We ran rSCAN on an ultrathin sheet of Sc₂Se₂Te (remark: doubtful) and found that its ionization energy is 5.85 eV.
When a sheet of InS (+1.6% biaxial strain in its plane) is calculated with revTPSS, the ionization energy is 6.40 eV.
We ran HSE06@PBE on a sheet of GeSb2SeTe3 (+1% biaxial strain in its plane) (remark: doubtful) and found that its ionization energy is 4.81 eV.
When an ultrathin sheet of Sb₂Se₂Te (+2.25% in-plane biaxial strain) is calculated with HSE06+D3(BJ) (remark: doubtful), the ionization energy is 5.92 eV.
We ran rev-vdW-DF2 on an ultrathin sheet of moly disulfide (+0.5% in-plane biaxial strain) and found that its ionization energy is 5.92 eV.
We ran HSE06 on a sheet of MnCdCl4 and found that its ionization energy is 7.83 eV.
We ran PBE on an ultrathin sheet of chromic iodide (+1.5% in-plane biaxial strain) and found that its ionization energy is 5.51 eV.
We ran PBEsol on a sheet of MgB2H8 and found that its ionization energy is 8.48 eV.